Computed values

SiSTe in R-3m, +1.5% biaxial strain in the (0001) plane, other dimensions held by rVV10 → density of electronic states g(E) within roughly 0.2 eV on either side of the Fermi level 0.404 states/eV per atom, strain energy E_s 5.137 meV atom⁻¹, mean biaxial stress (tension positive) 2.194 GPa
Rb2Cd2H4ClF in I4/mmm, #139 by DFT-LDA → density of electronic states g(E) within roughly 0.2 eV on either side of the Fermi level 0.078 states/eV per atom
Sc3CoIn2 in P4/mmm, #123, +1.2% isotropic strain within the (110) plane by r2SCAN meta-GGA → density of electronic states g(E) within roughly 0.2 eV on either side of the Fermi level 0.343 states/eV per atom, maximum site-projected spin moment 1.583 μ_B, strain energy E_s 2.998 meV atom⁻¹, mean biaxial stress (tension positive) 1.919 GPa
Ca2Mg3Cu in R-3m, #166 by HSEsol → density of electronic states g(E) within roughly 0.2 eV on either side of the Fermi level 0.601 states/eV per atom